When MgZn5S6 (P31m) is calculated with GGA-PBEsol, the orientationally averaged electronic relative permittivity ε<sub>r</sub>,∞ is 5.638, the mean long-wavelength refractive index is 2.374 and the double refraction (n<sub>e</sub> − n<sub>o</sub>) is 0.021.